First-principles data

InAlP<sub>2</sub> in the P-4m2 structure with 12.5% C occupancy of the Al sublattice (1.4×10²¹ cm⁻³), ordered alloy, periodic array of neutral dopants, at the undoped r2SCAN lattice, site symmetry m, no spin-orbit coupling / TASK on r2SCAN geometries (remark: not checked against measurements; another form is close in energy, and other methods may prefer it; the valence band edge is ill-defined) / calculated mean energy of the third-lowest minority-spin impurity band in the gap (above the valence band edge) 2.42 eV / calculated bottom of the third-lowest minority-spin impurity band in the gap (above the valence band edge) 2.19 eV / calculated top of the third-lowest minority-spin impurity band in the gap (above the valence band edge) 2.62 eV / filling of the third-lowest minority-spin impurity band in the gap 0.0 % / share on C of the third-lowest minority-spin impurity band in the gap 15 % / share on C's neighbors of the third-lowest minority-spin impurity band in the gap 29 %